Calculated properties

compound, symmetry, method, remark, result
AgInC4N4, P-43m, r2SCAN+D3(BJ)-ATM, -, theoretical Eg (direct) 4.495 eV
Cd2GeSiP4, I-4, PET-MAD-S 1.6 (machine-learned potential), -, formation energy -0.2 eV/atom
Pt4Pd6LiAu, I4/mmm, AM05, doubtful: it includes the strain energy of another functional's geometry, formation energy -0.1 eV/atom
ZrAg5Ga, P4/mmm, r2SCAN meta-GGA, -, V/N 19 Å^3/atom